Computed values

Ta4Au (space group I4/m), +2% biaxial strain in the (110) plane
functional: EAM (force field)
lowest Γ-point phonon frequency excluding acoustic modes (imaginary reported as negative): 83.77 cm^-1

PdP$_2$ (space group C2/c, No. 15)
functional: PET-MAD-S 1.6 (machine-learned potential)
lattice thermal conductivity (κ$_{xx}$ + κ$_{yy}$ + κ$_{zz}$)/3 at 300 K: 35.82 W/(m K)
isotropic average of the lattice thermal conductivity tensor at 300 K in the absence of isotopic disorder: 38.14 W/(m K)